At the level of a mean-field microkinetic model on optB88-vdW//rev-vdW-DF2 (worse than guessing on published processes), N2O-based thermal ALD of ruthenium from [Ru(η⁵-2,4-Me2C5H5)2] on Ru(0001) (doses: 10 Pa for 2 s then 100 Pa for 10 s, with 5 s purges, dmpd: 2,4-dimethylpentadienyl) (remark: this model missed its lab check; the model has no sink for the precursor's carbon, so any that stays limits growth; self-limited growth, with solid C favoured) shows a net per-cycle Ru growth at 300 °C of 0.66 atoms/nm².